At the TASK on r²SCAN geometries level, GaAlAs2 (P-4m2) with Cd on 3.12% of the Ga sites (3.4×10²⁰ cm⁻³) (ordered alloy, periodic array of neutral dopants, at the undoped r2SCAN lattice, no spin-orbit coupling) (remark: not checked against measurements) shows a depth of the Fermi level below the VBM (pristine host, same hole density, compensating jellium) of 0.126 eV. At the r²SCAN ΔSCF on r²SCAN+rVV10 geometries level, a C atom (in C5H15N2Sn; bonded to 3 H and Sn) of the adsorbed product of the step O-H* + SnMe(NMe2)3 → O-SnMe(NMe2)2* + HNMe2 on hydroxylated wurtzite ZnO(0001), with 5.6 bridging OH per nm² (coverage 0.92 per nm²) (remark: its lab check passed, but had no case like this; the slab has an unscreened polarization field; the slab's own field lowers the top's lines by roughly 0.2 eV against the substrate's; the product may have lower forms) shows a C 1s BE (vs. E_vac of the adsorbate-free surface, one-point calibration to experiment) of 286.90 eV. According to PBE0-D3(BJ) on r²SCAN+rVV10 geometries, the reaction Zn-O + H2 → Zn-H + H-O of one molecule with one Zn-O bond in InGaZnO4 in the amorphous state (at one 2.06 Å bond picked as typical, with the attacked Zn bonded to 5 O, and the leaving O to 2 Zn and 2 In at angles of 84°, 115° and 138° to the bond) (remark: the same calculation in r2SCAN+rVV10 missed its lab check on reaction energies; a learned potential made the glass; other bonds change too; the search is unsure in glasses with a metal; reducing the cations instead may be far more favourable) has a ΔrE relative to the infinitely separated molecule and glass, negative if exoergic of 1.04 eV. According to transition-state theory on r²SCAN+rVV10, the reaction SiH2Cl* → SiH2* + Cl* (decomposition of an adsorbed fragment; the group's Cl moves to a surface Si atom that is three or more bonds from its site, and its Si atom bonds to a surface Si atom that is two bonds from its site) at the two atoms of one dimer (Si-SiH2Cl and Si-Cl) on otherwise clean silicon(001)-2×1 with one phosphorus atom in the nearest like top site not bonded to the site (2.36 nm² cell) (remark: this method missed its lab check on barriers; a state with two lone dangling bonds may have a lower, spin-polarized form; may be too high, as neighbouring dimers tilt alike at a saddle; the reference surface relaxed to a lower form) has a log10(k/s⁻¹) at 400 °C of 6.9, a log10(k/s⁻¹) at 600 °C of 8.0, a log10(k/s⁻¹) at 800 °C of 8.7 and a log10(k/s⁻¹) at 1000 °C of 9.2. At the LAK on r²SCAN geometries level, an O atom (bonded to 2 In and 1 Ga at 1.82 to 2.26 Å) in amorphous In-Ga oxide (In:Ga = 3:1) (defect-free, quenched sample 6) (remark: such values missed their lab check; a learned potential made the glass) shows a ¹⁷O quadrupolar coupling constant C_Q of 4.62 MHz. According to LAK on r²SCAN geometries, a Zn atom (bonded to 4 O; to 5 O without the defect; 2.74 Å from the defect) at an O vacancy with one H 2.5 Å away (charge -1; as H on metal; the missing O was bonded to 2 In, 1 Ga and 1 Zn; the metals nearest to the vacant site are In at 1.8 Å, In at 1.9 Å, In at 2.7 Å, In at 3.3 Å and Ga at 3.6 Å) in amorphous multicomponent oxide with In, Ga and Zn cations in a mole ratio of 5:1:3 (remark: such values missed their lab check; a learned potential made the glass; it may ionize in a larger cell; metals trap two of the electrons, and in HSE06 such forms are almost never as stable as charge +1; the sign means little, as η is near 1) has a ⁶⁷Zn C_Q of -20.3 MHz. At the ωB97M-V//ωB97X-D3(BJ) level, the reaction of Rh(C5H7O2)(cod) with SiH2I2 in the gas phase to give Rh(cod)I and SiH2IOC(CH3)(CHC(CH3)(O)) (acac: acetylacetonate, cod: 1,5-cyclooctadiene) (remark: not checked against measurements) shows a H(TS) − H(separated reactants) at 298 K on the singlet (S = 0) surface of 35.0 kJ/mol. According to GGA-PBEsol, a single B adatom on the Ir(100) surface (remark: not checked against measurements) has an adatom adsorption energy, E_ads = E(slab+atom) − E(slab) − E(atom) of -8.199 eV. At the r²SCAN level, an O atom (bonded to 1 Ga and 2 Zn; 2.35 Å from the defect) at an O vacancy holding one H (charge -1; as H on metal; the missing O was bonded to 1 Ga and 3 Zn; nearest metals Zn at 1.6 Å, Zn at 2.2 Å, Zn at 2.2 Å, Ga at 2.3 Å and Zn at 3.3 Å) in amorphous Ga-Zn mixed oxide with a molar Ga-to-Zn ratio of 1:5 (remark: such values missed their lab check; a learned potential made the glass; it may ionize in a larger cell; metals trap two of the electrons, and in HSE06 such forms are almost never as stable as charge +1) shows a ¹⁷O quadrupolar coupling constant C_Q of 3.75 MHz and an electric-field-gradient (EFG) asymmetry η of 0.49. At the r²SCAN level, the F_O-Y_Zr associate in HZO (Pc, monoclinic) (an ordered alloy, in its lowest form at each charge) (remark: one charge would lose its carrier to a band; not checked against measurements) shows a transition level (0/2−) above Ev of 4.59 eV, a rate of change with pressure of ET − EV for the (0/-2) level of 13 meV/GPa and a pressure coefficient of the energy separation from the (0/-2) level up to the CBM of 0 meV/GPa. At the LAK on r²SCAN geometries level, an O atom (bonded to 1 In and 2 Ga; 2.86 Å from the defect) at an O vacancy holding one H (charge +1; as H on metal; the missing O was bonded to 1 In and 2 Ga; nearest metals Ga at 1.9 Å, In at 2.2 Å, Ga at 2.3 Å, Ga at 3.1 Å and Ga at 3.7 Å) in amorphous In-Ga mixed oxide with a molar In-to-Ga ratio of 1:2 (remark: such values missed their lab check; a learned potential made the glass) shows a ¹⁷O quadrupolar coupling constant C_Q of 4.43 MHz. At the PBEsol on HSE06 geometries level, a Si dangling bond (backed by three C) with P in place of the Si (charge 0; 0.6 Å into the 4H-SiC from the interface at the Si face (0001) of 4H-SiC; nearest its centre are P at 0.0 Å, C at 1.9 Å and C at 1.9 Å) in a stack of 4H-SiC slab with SiO2-covered polar surfaces (remark: atoms' shifts narrowly missed their lab check; one small model of the interface) shows a defect-induced initial-state O 1s binding-energy shift averaged over 3 atoms 3.1 Å from the defect center of -0.04 eV, an initial-state Si 2p chemical shift caused by the defect, mean over 2 atoms at d = 3.2 Å from the defect's centre, the 3rd highest of 3 groups there of -0.06 eV, an initial-state Si 2p BE shift due to the defect for the atom with the 2nd highest of 3 distinct values 3.2 Å from its center of -0.01 eV, an initial-state ΔBE(Si 2p) due to the defect (single atom, highest ΔBE of 3 site types 3.2 Å from defect center) of 0.05 eV, an initial-state contribution to the defect-induced Si 2p binding-energy shift of an atom 3.3 Å from the defect's center of 0.09 eV and an initial-state contribution to the defect-induced O 1s binding-energy shift of an atom 3.4 Å from the defect's center of 0.02 eV. According to binary-encounter-Bethe (BEB) theory on G0W0 levels//ωB97X-D3(BJ), gaseous ZnBr (name: zinc monobromide) (remark: not checked against measurements) has an electron-impact TICS at 70 eV of 7.90 Å², an electron-impact TICS at 100 eV of 7.51 Å², an electron-impact TICS at 200 eV of 5.99 Å², an electron-impact TICS at 500 eV of 3.73 Å² and an electron-impact TICS at 1000 eV of 2.37 Å². According to B3LYP-D4/C-PCM, the transition state in the aqueous cleavage of the Si-H bond of Si(SiH3)3-H (a cluster model of silicon) by water (2 further explicit waters, in pure water, direct path with no adduct; at this point: Si-O forms, Si-H breaks and 3 H transfers) has a Si–H distance to the leaving group of 1.716 angstrom, an imag. freq. (abs. value) of 554 cm-1, a silicon–oxygen separation along the forming bond of 1.729 angstrom and an angle between the incoming and leaving groups at the reaction center of 82 degrees. According to r²SCAN, Si at the Σ11 (113) symmetric tilt grain boundary about [1-10] in bcc W (substituting for W 1.2 Å from the boundary plane, one solute atom per 1.00 nm²) (remark: this method missed its lab check) has a segregation energy from substitutional solution in bulk tungsten (negative when the solute is bound) of -1.09 eV. At the RPBE on rescaled r²SCAN geometries level, the interstitial N-N pair in aluminum (Fm-3m, cubic) (108-site supercell, 3.20 Å apart, sharing no host neighbours, each N beside 4 Al) (remark: not checked against measurements; the interaction reaches far, so further shells and periodic images may matter) shows a binding energy (positive for attraction) of 0.122 eV. At the r²SCAN on HSE06 geometries level, Ag_C in cubic diamond (carbon) (charge -1, spin 1, about C3v symmetry, nucleus: C with 4 C at 1.51 to 1.55 Å, 3.98 Å from the atom with the most spin, mean of 3 alike) shows a spin density integrated over the atom's Voronoi cell of 0.023 electrons. At the DD-PBE0 on HSE06 geometries level, the B_Mg-Ga_Mg associate in rock-salt magnesia (charge +1, spin 1/2, about Cs symmetry, nucleus: O with 5 Mg at 1.97 to 2.05 Å, 2.76 Å from the atom with the most spin) (remark: this charge is never the stable one) shows a ¹⁷O isotropic hyperfine coupling constant of -40.5 MHz, an anisotropic ¹⁷O hyperfine coupling constant b (A∥ = a + 2b) of -4.67 MHz, an electric quadrupole interaction constant eQV_zz/h of O-17 of 1.61 MHz and a spin density integrated over the atom's Voronoi cell of 0.041 electrons. At the transition-state theory on HSE06-D3(BJ)//r²SCAN+rVV10 level, the reaction SiCl4(g) + H* → SiCl3* + HCl(g) (exchange with a surface group; the two bonds swap partners) at a surface Si atom on hydrogen-covered silicon (001) 2×1 surface (2.36 nm² cell) (remark: not checked against measurements; another reaction may be faster) shows a log10(rate/s⁻¹) per free site from the gas at 1 Torr, 400 °C of -9.4, a log10(rate/s⁻¹) per free site from the gas at 1 Torr, 600 °C of -6.6, a log10(rate/s⁻¹) per free site from the gas at 1 Torr, 800 °C of -4.8, a log10(rate/s⁻¹) per free site from the gas at 1 Torr, 1000 °C of -3.5, a log10 k (s⁻¹) for barrier crossing from the adsorbed state, 400 °C of -1.6 and a log10 k (s⁻¹) for barrier crossing from the adsorbed state, 600 °C of 1.8. According to RPBE + harmonic transition-state theory on rescaled rev-vdW-DF2 geometries and vibrations, upward diffusion of subsurface hydrogen at the Si/Ti-terminated (0001) facet of Ti5Si3 (2.1 H atoms/nm², from its most stable site 2.15 to 4.3 Å deep to that up to 2.15 Å deep, no tunneling) (remark: not checked against measurements) has a log₁₀(k/s⁻¹) at 200 °C of 8.5, a log₁₀(k/s⁻¹) at 300 °C of 9.2 and a log₁₀(k/s⁻¹) at 400 °C of 9.8. According to HSE, V_O near the a-Y2O3/a-SiO2 interface (1.7 Å into the amorphous Y2O3 from interface 1, at a site bonded to 4 Y) (remark: one site in one model) has a spin-only total magnetic moment of the supercell, charge state +2 of 0.00 μB and a shortest Y-Y distance across the vacancy in charge state +2 of 3.79 angstrom. At the level of a mean-field microkinetic model on RPBE//rev-vdW-DF2 (worse than guessing on published processes), the Mo5Si3 film grown by thermal ALD from sequential MoF6 and SiH3N(CH3)2 exposures, in that order, on Si-terminated Mo5Si3(110) (doses: 10 Pa for 2 s then 100 Pa for 10 s, with 5 s purges) (remark: this model missed its lab check; some by-products' volatility is assumed; saturation is unsure, as dense layers rebuild the surface; no growth of Mo5Si3, with solid C favoured; that may be false, as this functional puts deposition too far uphill) shows a net Mo GPC at 200 °C of 0.00 atoms/nm² and a net Si GPC at 200 °C of 0.00 atoms/nm². According to RPBE, the N_i-V_Zr associate in zirconium monosilicide (Cmcm, orthorhombic) (remark: not checked against measurements) has an E_f − E_f,min for N sites, Zr-rich limit bounded by zero native defect formation energy of 5.90 eV, an E_f − E_f,min for N sites, Si-rich limit bounded by zero native defect formation energy of 0.28 eV and an E_f − E_f,min for N sites at mid-range chemical potentials of 2.39 eV. According to r²SCAN-D4//ωB97X-D3(BJ), the formation of Cl⁻ and neutral ScCl2(thf) by DEA to ScCl3(thf) in the gas phase (thf: tetrahydrofuran) (remark: not checked against measurements) has a thermodynamic threshold energy at 0 K of 1.76 eV. At the r²SCAN+rVV10 level, a single Hf adatom on the Au(111) surface shows a hcp-hollow energy minus fcc-hollow energy of -0.036 eV. At the r²SCAN+rVV10 level, one He atom in amorphous Si44O66 (SiOₓ, x = 1.5) (at one cell's lowest site, centred 3.1 Å from the nearest atom of the undisturbed glass, closest contact He to O 3.11 Å) (remark: not checked against measurements; the glass is a bond-switching model) shows a solution energy E_sol (gas-phase reference, negative = bound) of -0.05 eV and a change in zero-point energy on dissolution of 0.01 eV. At the binary-encounter-Bethe (BEB) theory on G0W0 levels//ωB97X-D3(BJ) level, gaseous Ir(acac)3 (name: tris(acetylacetonato)iridium) (remark: not checked against measurements) shows an electron-impact TICS at 8 eV of 0.340 Å², an electron-impact TICS at 10 eV of 2.04 Å², an electron-impact TICS at 12 eV of 4.54 Å², an electron-impact TICS at 15 eV of 9.89 Å², an electron-impact TICS at 20 eV of 21.9 Å² and an electron-impact TICS at 30 eV of 39.3 Å². At the LAK ΔSCF on r²SCAN geometries level, an In atom (with a share of the trapped electrons; neighbours O at 2.08, 2.17 and 2.19 Å; nearest metal In at 2.93 Å; 2.66 Å from the defect) at interstitial H (charge -1; as a hydroxyl; nearest metals In at 2.6 Å, In at 2.6 Å, In at 2.7 Å, In at 2.8 Å and In at 3.1 Å) in amorphous In-Ga-Zn oxide (In:Ga:Zn = 10:1:1) (remark: not checked against measurements; a learned potential made the glass; it may ionize in a larger cell; metals trap two of the electrons, and in HSE06 such forms are almost never as stable as charge +1; without the cell's charged background, about 0.2 eV higher per unit of positive charge) shows an indium 3d core-level binding energy minus its mean value in the film without defects of -0.11 eV. According to PBEsol at r²SCAN's lattice, a vacancy of Zn next to interstitial H in ZnTe (F-43m) (charge -1, C3v symmetry) has a d(H–Te) at the defect (64-atom host supercell, 1 k-point) of 1.702 angstrom. At the r²SCAN+rVV10 level, Cl diffusion along the coincidence interface of Cu(111) with two sheets of graphene (matched at 12:13 surface cells, rotated by 16.1°, graphene strained by -1.5% and -1.5%) (remark: the same calculation in r2SCAN missed its lab check; an idealized interface) shows an energy of substitutional Cl relative to the lowest-energy Cl configuration there of 0.00 eV, a substitutional chlorine–copper vacancy pair energy relative to the most stable chlorine state there of 0.35 eV and an excess energy of interstitial or interstitialcy Cl over the most favorable Cl state there of 0.42 eV. At the r²SCAN molecular dynamics level, one impact of a neutral 50 eV Ar atom on bare TiN(100) (incident at 55° from the normal, on a line that passes 1.00 Å from N at the top and 0.68 Å from Ti 0.2 Å below the top, slab at 0 K, depths below the host's highest atom, negative above it) (remark: one trajectory, not a mean) shows a potential energy gained by the system at time 26 fs of 3.32 eV, a potential energy gained by the system at time 30.5 fs of 8.58 eV, a potential energy gained by the system at time 44.7 fs of 18.30 eV, a potential energy gained by the system at time 59.2 fs of 12.73 eV, a potential energy gained by the system at time 76.9 fs of 15.00 eV and a potential energy gained by the system at time 94.6 fs of 13.38 eV. At the HSE06 on r²SCAN geometries level, an O atom (bonded to 4 In; 2.80 Å from the defect) at interstitial H (charge -1; as a hydroxyl; nearest metals In at 2.6 Å, In at 2.7 Å, In at 2.8 Å, In at 2.8 Å and In at 2.9 Å) in In2O3 in the amorphous state (remark: such values missed their lab check; a learned potential made the glass; metals trap two of the electrons, and in HSE06 such forms are almost never as stable as charge +1; includes a lasting rearrangement of the glass) shows a ¹⁷O quadrupolar coupling constant C_Q of -3.37 MHz.